HSE06 hybrid DFT run on KSnSb (space group P63mc) finished: theoretical Eg^dir = 0.70 eV
HSE06 hybrid DFT run on YZn₃N₃ (space group R3m) finished: theoretical Eg^dir = 1.80 eV, density = 6.29 g/cm³, energy relative to the most stable decomposition products = 10 meV/atom
HSE06 hybrid DFT run on BaPbP₂Se₆ (space group Pc) finished: theoretical Eg^dir = 2.79 eV
HSE06 hybrid DFT run on orthorhombic LaFeO3 (space group Pnma) finished: theoretical Eg^dir = 3.64 eV, density = 6.65 g/cm³ [expt.: density = 6.705 g/cm³ (orthorhombic perovskite, Pbnm, powder, XRD Rietveld refinement)]
HSE06 hybrid DFT run on BaSrMgWO6 (space group F-43m) finished: theoretical Eg^dir = 4.48 eV, density = 6.84 g/cm³, energy relative to the most stable decomposition products = 10 meV/atom
r2SCAN meta-GGA run on CsTaS₃ (space group Pna2₁) finished: theoretical Eg^dir = 1.34 eV
DFT (PBE) run on Ba₂Mn₃O₈ (space group C2/m) finished: theoretical Eg^dir = 1.23 eV
HSE06 hybrid DFT run on KSmO₂ (space group R-3m) (remark: 4f levels left out) finished: theoretical Eg^dir = 5.43 eV
r2SCAN meta-GGA run on Li6SiS4I2 (space group P1) finished: theoretical Eg^dir = 3.75 eV
r2SCAN+rVV10 run on Cs₅Rb₃Ca₄Cl₁₆ (space group Pmc2₁) finished: theoretical Eg^dir = 5.18 eV
HSE06 hybrid DFT run on YAc₃Te₆ (space group R-3c) finished: theoretical Eg^dir = 1.65 eV
r2SCAN meta-GGA run on RbBe₃H₇ (space group C2) finished: theoretical Eg^dir = 5.01 eV
HSE06 hybrid DFT run on RbPoF5 (space group I4mm) finished: theoretical Eg^dir = 6.57 eV
r2SCAN meta-GGA run on BiB₂O₃F₃ (space group P1) finished: theoretical Eg^dir = 5.90 eV
r2SCAN+rVV10 run on Hg₃Cd₇S₈Cl₄ (space group Cm) finished: theoretical Eg^dir = 1.33 eV
r2SCANh run on Li₃CuO₂ (space group Pnnm) finished: theoretical Eg^dir = 2.91 eV, density = 3.25 g/cm³, energy relative to the most stable decomposition products = 69 meV/atom
HSE06 hybrid DFT run on cubic hafnium(IV) oxide (space group Fm-3m) finished: theoretical Eg^dir = 5.43 eV [expt.: HfO2 (phase not stated): smallest direct gap = 5.9 eV]
r2SCAN meta-GGA run on Cs₂AgAlC₆ (space group Amm2) finished: theoretical Eg^dir = 3.50 eV
HSE06 hybrid DFT run on Ra₂AcBiO₆ (space group P2₁) finished: theoretical Eg^dir = 3.62 eV
HSE06 hybrid DFT run on RhGe₃P₃ (space group Cm) finished: theoretical Eg^dir = 1.47 eV
HSE06 hybrid DFT run on Ag₂AuCl₅ (space group P-1) finished: theoretical Eg^dir = 2.31 eV
HSE06 hybrid DFT run on Mn₂FeCl₆ (space group Pnnm) finished: theoretical Eg^dir = 3.91 eV, density = 3.14 g/cm³
HSE06 hybrid DFT run on LiSc₂BCl₂ (space group P-3m1) finished: theoretical Eg^dir = 0.58 eV
HSE06 hybrid DFT run on LiGaGe₂ (space group C222₁) finished: theoretical Eg^dir = 1.14 eV